Simulation summary

Compound, Symmetry, Case, Theory, Mean atomic volume [Å^3/atom]
PdAu₃Sn₆, No. 156, (0001)-plane biaxial strain: -0.8%, DFT-PBEsol, 23
PdPt₄Ni₃, No. 139, (110)-plane biaxial strain: +0.5%, PET-OMat-S (machine-learned potential), 14
Fe₂Pd₅, No. 15, -, EAM (force field), 14
Ti₂TaCo, No. 40, -, DFT (r2SCAN), 15
Ti₃Pt₂NiGe₃, No. 156, -, hybrid DFT (HSE06), 17
ordered Mg₀.₅Zn₀.₅PbTe₂, No. 82, -, DFT-PBEsol, 38
ordered Mg₀.₂₅Cd₀.₂₅Zn₀.₅O, No. 6, -, MACE-MPA-0 (machine-learned potential), 13
LaAg₆Si₂, No. 123, -, PET-OMAD-S (machine-learned potential), 18
PbMg₂Se₂Te, No. 71, -, PET-OMAD-S (machine-learned potential), 25
HfZr₂Ru₄Ge₄, No. 71, -, HISS, 16
Hf₂NbCo₉, No. 166, -, DFT (r2SCAN), 12
ordered TiV₂Mo₀.₅W₀.₅Ge₂, No. 8, -, DFT-PBEsol, 15